First-principles data

With r²SCAN, we obtain for Au replacing Pt (next to 2 Co and 10 Pt) in CoPt5 [P-62m, #189] (sublattice concentration 1/30) a ΔE_sub of 0.32 eV. With GGA-PBEsol, we obtain for a Cu3Si2(10-11) slab [R-3m, #166] (4.6-Å-thick slab) (remark: doubtful) a DOS within ~0.2 eV of EF of 0.318 states/eV per atom. As measured, Zr (P63/mmc) has a work function of 4.1 eV (thermionic emission). With r²SCAN, we obtain for a zirconium(110) slab [Fm-3m, #225] (11.0-Å-thick slab) an E_vac − EF of 3.16 eV. With LDA, we obtain for Ta11CdS24 [P-62m, #189] a DOS within ~0.4 eV of EF of 0.484 states/eV per atom. With GGA-PBEsol, we obtain for Ba2CuGa3Al4 [C222, #21] a DOS within ~0.4 eV of EF of 0.364 states/eV per atom. With r²SCAN, we obtain for Pb replacing Au in fischesserite (Ag3AuSe2) (sublattice concentration 1/4) a calculated energy gap between occupied and unoccupied states of 0.000 eV. Calculations on Ti replacing Hf (next to 9 Hf, 1 Pd and 4 Pt) in Hf4PtPd [P4/mmm, #123] (6.25% Ti doping) with r²SCAN yield a DOS within ~0.4 eV of EF of 0.579 states/eV per atom. Calculations on a neutral Fe vacancy in Ba3Fe2InO9 [P-3m1, #164] (30-atom simulation cell) with r²SCAN (remark: doubtful) yield a DOS within ~0.4 eV of EF of 0.282 states/eV per atom, a spin polarization near the Fermi level of -34.66 % and a M_tot per cell of 8.441 Bohr magnetons. Calculations on neutral H at an interstitial site in padmaite (PdBiSe) (24-atom simulation cell) with HSE yield a DOS within ~0.4 eV of EF of 0.308 states/eV per atom. Calculations on a CrB-type YGe(110) slab (11.8-Å-thick slab) with optB88-vdW yield a DOS within ~0.2 eV of EF of 0.713 states/eV per atom. With LDA, we obtain for Ti24Al8C15P [P3m1, #156] a DOS within ~0.4 eV of EF of 0.344 states/eV per atom. With SOGGA, we obtain for HfTiV10 [C2/m, #12] (remark: doubtful: the cell and its end members may not have kept one structure) an alloy formation enthalpy from the Cmmm parent compounds TiV5 and HfV5 of 3.858 meV atom⁻¹. Calculations on neutral Mo on the W site (site 1 of 3) in TaW3MoN5 [P3m1, #156] (40-atom simulation cell) with GGA-PBEsol yield a DOS within ~0.4 eV of EF of 0.454 states/eV per atom. Calculations on a two-dimensional structure of GeBi2S4 [R-3m, #166] (1 layer thick) with rVV10 yield a calculated band-gap energy of 1.01 eV. Calculations on the (100) surface of W3CrB4 [Imm2] (7.7 Å film) with r²SCAN yield a mean distance to the closest neighbouring atom of 2.024 angstrom, a z_max − z_min of the slab's atomic positions of 6.138 angstrom and a shortest interatomic distance of 1.769 angstrom. Calculations on Sn replacing As (site 3 of 5) in Ga6PAs5 [Pm, #6] (sublattice concentration 1/10) with HSE (remark: doubtful: it includes the strain energy of another functional's geometry) yield a ΔE_sub of 2.06 eV. With r²SCAN, we obtain for the (11-20) surface of Ge6SiC [R3m] (7.6 Å film) a surface energy per unit area of 0.89 J/m2. With PET-OMat-S+D3(BJ) (machine-learned potential), we obtain for an In2Ga2AlSb5(100) slab [I-4m2, #119] (8.9-Å-thick slab) a surface energy per unit area of 0.61 J/m2. Calculations on Tl substituting for K in KCuO [I4/mmm] (1 in 12) with WC yield a ΔE_sub of 1.58 eV. With GGA-PBEsol, we obtain for PbCd3SSe3 [Pmm2] an electron effective mass of 0.48 m₀. With r²SCAN, we obtain for Rh replacing Co (next to 8 Co and 4 Cu) in Co3Ni4Cu [P4mm, #99] (8.33% Rh doping) a DOS within ~0.4 eV of EF of 0.919 states/eV per atom, a spin polarization near the Fermi level of -70.49 %, a M_tot per cell of 32.77 Bohr magnetons and a largest local spin magnetic moment μ_spin of 1.991 Bohr magnetons. Calculations on the (10-10) surface of Ca2Pd6Ge3 [P-62m] (18.9 Å film) with SOGGA yield an E_vac − EF of 3.61 eV. With HSE, we obtain for Ag replacing Ni in SrCuNiP2 [I-4m2, #119] (sublattice concentration 1/5) a DOS within ~0.4 eV of EF of 0.199 states/eV per atom. With BLYP, we obtain for Mg3Zn2Sn [P4/mmm, #123] (remark: doubtful) a DOS within ~0.4 eV of EF of 0.335 states/eV per atom. Calculations on a sheet of HfS2 [R-3m] (1 layer) with G0W0+BSE yield a binding energy of the lowest zero-momentum exciton of 0.673 eV. With r²SCAN+rVV10, we obtain for S replacing P in cobalt phosphoselenide [Pca21, #29] (sublattice concentration 1/8) a ΔE_sub of 0.48 eV. Calculations on a cubic Rb3Bi(110) slab (6.3-Å-thick slab) with AM05 yield an ionization potential (IP) of 1.18 eV. With vdW-DF, we obtain for Nb replacing In (site 2 of 2) in γ-indium monoselenide (sublattice concentration 1/14) a M_tot per cell of 2 Bohr magnetons and a largest local spin magnetic moment μ_spin of 1.512 Bohr magnetons. With HSE, we obtain for a neutral Cr vacancy (site 1 of 2) in Ta4Cr2C3 [P3m1] (36-atom cell, from the pure elements) (remark: doubtful: it includes the strain energy of another functional's geometry) a formation energy E_f of 2.59 eV. With rVV10, we obtain for ZrSn2SSe5 [Cm] a formation energy from the elements of -0.64 eV/atom. With r²SCAN+rVV10, we obtain for neutral Bi on the In site (site 1 of 3) in BiIn3Sb2Te9 [P1, #1] (30-atom simulation cell) a calculated width of the largest electronic gap close to EF of 0.239 eV and a calculated energy gap between occupied and unoccupied states of 0.239 eV. Calculations on Zr5CSb3 [P63/mcm, #193] with r²SCAN yield a DOS within ~0.4 eV of EF of 0.522 states/eV per atom.